Simulation summary

DFT (r2SCAN) gives Cd3SiGe2N6 [C2/m] an average of the 6 shortest interatomic distances from the Cd site of 2.439 Å.
DFT (PBEsol) gives Pt2CdCoO4 [P2/m] an average of the 6 shortest interatomic distances from the Cd site of 2.204 Å.
PBE+D3(BJ) gives CdNSe3 [C2/m] an average of the 6 shortest interatomic distances from the Cd site of 2.816 Å.
DFT (PBEsol) predicts that Cd3SnSe2Te2 [C2/m] has an average of the 6 shortest interatomic distances from the Cd site of 2.926 Å.
rev-vdW-DF2 predicts that ZnCdBr4 [P2/m] has an average of the 6 shortest interatomic distances from the Cd site of 2.783 Å.
DFT (PBEsol) predicts that an isolated sheet of FeCd2O6 (remark: doubtful) has an average of the 6 shortest interatomic distances from the Cd site of 2.210 Å.
DFT (PBEsol) gives Cd6SSe2Te3 [C2/m] an average of the 6 shortest interatomic distances from the Cd site of 2.899 Å.
DFT (PBEsol) gives Cd8SSe3Te4 [C2/m] an average of the 6 shortest interatomic distances from the Cd site of 2.898 Å.
DFT (PBEsol) predicts that CdSr2TeO6 [C2/m] has an average of the 6 shortest interatomic distances from the Cd site of 2.253 Å.